Formula & Space group & System & Method & Four-phonon (4ph) share of scattering among the phonons responsible for heat transport at room temperature from the Peierls–Boltzmann equation in r2SCAN [%] & Cutoff MFP giving half of the total lattice thermal conductivity at room temperature by the BTE with the r2SCAN meta-GGA [nm] \\
\hline
TlSc$_8$Se$_3$S$_9$ & P$\bar{3}$m1 & temperature: 300 & DFT-r2SCAN & 8.3 & 21.8 \\